First-principles data

When FeCrVSi in F-43m is calculated with r2SCAN-L, the density of electronic states g(E) within roughly 0.4 eV on either side of the Fermi level is 0.654 states/eV per atom, the DOS spin polarization near E_F is -71.02 % and the largest local spin magnetic moment μ_spin is 0.881 μB.